Calculated properties

r2SCAN+rVV10 run on initially bare a-HfO2 with 2.5 HF adsorbed per nm², simulation cell with a 1.20 nm² cross-section parallel to the surface (remark: a rebuilt layer, which a real surface needn't reach; from a provisional projection; one patch of a glass that a learned potential made) finished: ⟨ICOHP⟩ of intact O–Hf back bonds, before modification, surface O sites taking up 1 added H = -6.83 eV, post-modification mean ICOHP of surviving back bonds to Hf at surface O bonded to 1 added H = -3.63 eV